| crystal | space group | system | functional | result |
|---|---|---|---|---|
| RuB | I41md | (110) surface, 9.0 Å film | rev-vdW-DF2 | DOS within ~0.2 eV of E$_F$ 0.770 states/eV per atom |
| monoclinic NaAgAlBS$_4$ | C2 | - | PBEsol | onset of the high-absorption region (α ≥ 10/μm) 3.072 eV; power reflection coefficient at 589 nm 21.16 %; refractive index at 589 nm 2.704; extinction coefficient at 589 nm 0.000; refractive index at 193 nm 2.421; extinction coefficient at 193 nm 1.680 |
| monoclinic Cs$_2$AcBiTe$_4$ | P2/m | - | HSE06 | cell volume per atom 44 Å3/atom |
| monoclinic NbPdTe$_2$ | P2$_1$/c | freestanding sheet, 1 layer thick | r2SCAN+D3(BJ) | E$_{form}$ -0.4 eV/atom |
| tetragonal Pt$_4$AgZn$_5$ | P4/mmm | (110) surface, 8.0-Å-thick slab | PBEsol | E$_{surf}$ 1.7 J m-2 |
| rhombohedral La$_2$BiTe | R$\bar{3}$m | P replacing Te, substitution level 1/7 | HISS | DOS within ~0.4 eV of E$_F$ 0.351 states/eV per atom |
| tetragonal HfRh$_2$Al$_5$ | I4/mmm | neutral antisite Hf on the Al sublattice (13-fold site), 40 atoms per supercell | PBEsol | DOS within ~0.4 eV of E$_F$ 0.388 states/eV per atom |
| monoclinic TiNi$_2$Te$_3$ | P2$_1$/m | neutral antisite Ti on the Te sublattice (next to 2 Ni and 2 Ti), 24 atoms per supercell | HSEsol | DOS within ~0.4 eV of E$_F$ 0.480 states/eV per atom |
| hexagonal Ca$_5$Mg | P$\bar{6}$m2 | (11$\bar{2}$0) surface, 5.7-Å-thick slab | r2SCAN | work function Φ 2.8 eV |
| orthorhombic Sc$_4$In$_3$N$_7$ | Immm | Si replacing In (site 2 of 2), substitution level 1/6 | HSE06 | calculated maximum bandgap in the neighbourhood of the Fermi energy 2.344 eV; calculated ε(lowest unoccupied) − ε(highest occupied) 0.000 eV |
| Lu2O3 | R-3c | (0001) surface, 7.4 Å film | HSE06 | E$_{surf}$ 1.6 J m-2 |
| rhombohedral BiFeO3 | R3c | Li substituting for Fe, 1 in 8 | TASK | net spin magnetic moment per cell 3 μB; largest single-site spin moment (m$_{max}$) 4.120 μB |